Computed values

RhAl (space group Pm-3m), free-standing 3.01 nm thick (111) film, 35 atomic layers, both faces Al-terminated
functional: DFT (r2SCAN)
remark: this method missed its lab check on elements' work functions
work function Φ: 4.70 eV

self-standing CeO$_{2}$(111) film of 5 cationic layers derived from the bulk Fm-3m fluorite structure, with 3 H2O taken up on each face per 51 Å² cell
functional: r²SCAN+rVV10
remark: not checked against measurements; sensitive to the arrangement of H
average bond length in cation layer 1 from the surface with the higher vacuum level: 2.338 Å
average bond length in cation layer 2 from the surface with the higher vacuum level: 2.349 Å
average bond length in cation layer 3 from the surface with the higher vacuum level: 2.350 Å
average bond length in cation layer 4 from the surface with the higher vacuum level: 2.349 Å
average bond length in cation layer 5 from the surface with the higher vacuum level: 2.336 Å